Calculated properties

rhombohedral lanthanum aluminum oxide, H-vacancy pair (Hᵢ–V_O), charge +1, C2 symmetry, local vibrational mode: the highest of 3 | HSE06 at r²SCAN's lattice (remark: the H fills the vacancy; rough, as the stretch pulls hard on its neighbours) | harmonic wavenumber for a supercell of 80 lattice sites with single-k-point sampling: 1149 1/cm
tetragonal rutile tin(IV) oxide, Ti interstitial | HSE06 hybrid DFT (remark: a lower state may be missing; this method missed its lab check on levels) | zero-phonon line for hole capture in charge state +3: 1.93 eV | reorganization energy for hole capture by the q = +3 defect: 1.11 eV | mean phonon energy ħω for hole capture at q = +3: 70 meV | lower-bound Huang-Rhys factor for capture of a hole by the defect with charge +3: 15.8 | classical NMP hole-capture barrier (initial charge state +3): 0.15 eV | peak emission energy Eem for hole capture at charge +3 (if radiative): 0.82 eV
gas-phase reaction Si(CH3)2(N(CH3)2)2 + cyclo[CH2SiH2CH2SiH2] → Si(CH3)2(N(CH3)2)(CH2SiH2CH2SiH2N(CH3)2), second reactant: a molecular model of a carbosilane ring of two Si; surface modeled: a low-k organosilicate | PW6B95-D3(BJ)//ωB97X-D3(BJ) (remark: not checked against measurements) | ΔH_rxn at 298 K: -79.5 kJ mol⁻¹
nitrogen substituting for oxygen in amorphous indium gallium zinc oxide (In:Ga:Zn = 5:1:6), charge 0, with N bonded to Zn at 2.03 Å, Zn at 2.05 Å, In at 2.19 Å, In at 2.19 Å | r2SCAN meta-GGA (remark: a learned potential made the glass) | Bader charge of that N: -1.21 e
gaseous In(OMe), name: methoxoindium | r²SCAN-D4//ωB97X-D3(BJ) (remark: not checked against measurements; more diffuse functions might bind the anion more) | adiabatic electron affinity (EA_a): 0.28 eV | vertical detachment energy of the anion: 0.34 eV
macedonite (lead titanium oxide), P interstitial | r²SCAN with HSE06 band edges (remark: a lower state may be missing; an unsure finite-size correction; a charge may not be stable; the host's gap is unsure) | transition level (+5/+4) above Ev: 1.28 eV | transition level (+5/+4) below Ec: 1.78 eV | transition level (+4/+3) above Ev: 1.36 eV | transition level (+4/+3) below Ec: 1.70 eV
Si(100)-(2×1), with one H on each dimer atom, ordered monolayer of the alkene C13H24 (Si-H* + R-CH=CH2 → Si-CH2CH2R*, R = undec-10-enyl), 3.38 molecules per nm², 2 per cell | rev-vdW-DF2 (remark: not checked against measurements) | average reaction energy per adsorbate (uncoated surface and gas as reference, negative = favourable): -2.27 eV | monolayer formation energy per unit area from the uncoated surface and the gas (negative if favourable): -7.7 eV/nm²
aluminium (Fm3̄m, No. 225), free-standing 0.87 nm diameter [100] nanowire, 15 atoms per repeat, 300 K, current along the wire | PBEsol on rescaled r²SCAN geometries (remark: not checked against measurements) | G_ball (ΔEF = -0.2 eV): 8.64 G₀ | G_ball (ΔEF = -0.1 eV): 8.55 G₀ | G_ball (ΔEF = +0.1 eV): 7.59 G₀ | G_ball (ΔEF = +0.2 eV): 7.99 G₀
Mo at the (10-11)[1-210] symmetric tilt grain boundary in hcp Ru, substituting for Ru 1.9 Å from the boundary plane, one solute atom per 0.66 nm² | r2SCAN meta-GGA (remark: this method missed its lab check) | E_seg relative to a substitutional site in bulk Ru (negative if bound): -0.03 eV
vacant O site in amorphous InGaZnO₄ (270 K/ps quench), 168-atom sample no. 2 | HSE06 hybrid DFT (remark: a learned potential made the glass; not checked against measurements; the RPA puts such levels lower in energy; corrected for the glass's own relaxation) | thermodynamic (+2/0) level measured downwards from the conduction band minimum, with the site optimized separately for each charge state: -0.21 eV
the reaction CH3NC* → CH3N* + C* on Si-terminated C49-TiSi2(021) (axes a < c < b) | rev-vdW-DF2 (remark: this method missed its lab check) | activation energy from the adsorbed reactant: 0.80 eV
gaseous CrF4, name: chromium tetrafluoride | ωB97X-D3(BJ) | Cr–F distance (center to ligand): 1.700 angstrom | smallest angle subtended at chromium by two bonded fluorine atoms: 109 degrees | maximum F-Cr-F angle: 110 degrees
Ta(N(CH3)2)3 adsorbed on Al-terminated Al3Ta(110) | r²SCAN+rVV10//rev-vdW-DF2 (remark: the same calculation in rev-vdW-DF2 missed its lab check) | reaction energy to form it from solid tantalum and gaseous CH₄, NH₃ and H₂: 4.02 eV
bare Rh(111) facet, reaction NMe2* → MeN=CH2* + H* (ligand's decomposition on a metal; following HNMe2 → NMe2* + H), 0.99 nm² cell | transition-state theory on rev-vdW-DF2//r²SCAN+rVV10 (remark: its electronic state is in doubt; r2SCAN+rVV10's magnetism here may be an artefact) | log k (base 10, s⁻¹), 100 °C: 8.1 | log k (base 10, s⁻¹), 200 °C: 9.1 | log k (base 10, s⁻¹), 300 °C: 9.8 | log k (base 10, s⁻¹), 400 °C: 10.3
the reaction cyclo[C(CH2)CHCHCHCH]* → cyclo[C(CH2)CCHCHCH]* + H* on Pt(111) | RPBE//rev-vdW-DF2 (remark: not checked against measurements) | reaction energy with each species adsorbed separately: 0.94 eV
aqueous oxidation of the Si-H bond of Si-H at a corner of a ten-atom cage cut from silicon and capped with H, as on a (111) face (a cluster model of silicon) by peracetic acid, 3 further explicit waters, etchant at 1 mol/L, one-step oxidation | LC-ωPBE-D3(BJ)/SMD//B3LYP-D4 (remark: this method missed its lab check; B3LYP-D4 and ωB97M-V disagree, so the saddle may be misplaced) | activation free energy at 25 °C (largest rise from the reactants or any earlier minimum): 156.8 kJ mol⁻¹ | log₁₀(k_TST/s⁻¹) per bond (25 °C, [etchant] = 1 M): -14.7